First-principles data

Compound & Symmetry & Case & Theory & Formation energy per atom [eV atom⁻¹] \\
\hline
BiCoRh & P4/nmm, tetragonal & - & r2SCAN+rVV10 & 0.14 \\
CaCoCuTiV & Cmcm, orthorhombic & - & r2SCAN & 0.01 \\
MoS$_4$Sb & P1, triclinic & - & r2SCAN+rVV10 & -0.58 \\
CO$_2$Si$_2$ & P2$_1$, monoclinic & - & r2SCAN+rVV10 & -1.89 \\
La$_2$RhSe$_6$Zn & P1, triclinic & nonmagnetic calculation & r2SCAN+rVV10 & -1.39 \\
Cu$_2$NbO$_3$ & P2/c, monoclinic & - & r2SCAN & -1.76 \\
Al$_2$NbO$_5$ & P$\bar{1}$, triclinic & nonmagnetic calculation & r2SCAN & -2.95 \\
AsC$_4$Ta$_2$TiV$_2$ & P6$_3$/mmc, hexagonal & - & PBEsol & -0.74 \\
K$_2$Si$_2$O$_5$·3H$_2$O & P1, triclinic & nonmagnetic calculation & r2SCAN+rVV10 & -1.91 \\
F$_{16}$TiY$_4$ & P$\bar{1}$, triclinic & - & r2SCAN+rVV10 & -4.28 \\
Cl$_{12}$CsGa$_3$Te$_8$ & P1, triclinic & nonmagnetic calculation & r2SCAN+rVV10 & -0.99 \\
BaGe$_3$La & I$\bar{4}$2d, tetragonal & - & r2SCAN & -0.73 \\
O$_6$TiW$_2$ & P4$_2$/mnm, tetragonal & - & r2SCAN+U+rVV10 & -2.44 \\
Be$_3$FeH$_4$ & P$\bar{4}$3m, cubic & - & PBEsol & 0.00 \\
Cu3RuO5 & P-1 & - & r2SCAN & -0.82 \\
NO$_5$Ta & Pnma, orthorhombic & - & r2SCAN+rVV10 & -1.65 \\
O$_7$P$_2$V & P2$_1$, monoclinic & - & r2SCAN+U & -2.46 \\
La$_2$MnO$_6$Sr & C2/c, monoclinic & - & r2SCAN+U & -3.11 \\
Co$_2$Ga$_3$ & I4/mmm, tetragonal & - & r2SCAN & -0.13 \\
Mg3Cd2O5 & P4/nmm & - & r2SCAN & -2.22 \\
LaO$_3$Y & R$\bar{3}$, rhombohedral & - & r2SCAN & -3.72 \\
GeSr$_6$ & P2$_1$/c, monoclinic & - & r2SCAN & -0.27 \\
F$_6$SrTe & P2$_1$/c, monoclinic & - & r2SCAN & -3.01 \\
ErZrSbO₅ & No. 29 & - & r2SCAN+rVV10 & -3.07 \\
Cu$_3$Mo$_2$O$_9$ & P$\bar{1}$, triclinic & - & r2SCAN+U+rVV10 & -1.43 \\
In$_3$ScSe$_6$ & P$\bar{4}$m2, tetragonal & - & r2SCAN+rVV10 & -0.99 \\
N$_{12}$U$_7$ & R$\bar{3}$, rhombohedral & - & r2SCAN & -1.68 \\
Al$_4$Ir$_2$Mn & R$\bar{3}$m, rhombohedral & - & r2SCAN & -0.85 \\
MgOTa & Cm, monoclinic & - & r2SCAN & -1.93 \\
Ba$_2$O$_4$PdZn & C2/c, monoclinic & - & r2SCAN & -2.01 \\
MgO$_{12}$Sc$_{11}$Zn$_{12}$ & P$\bar{1}$, triclinic & nonmagnetic calculation & r2SCAN & -2.20 \\
AlBaNiSi$_2$ & Imm2, orthorhombic & - & r2SCAN & -0.35 \\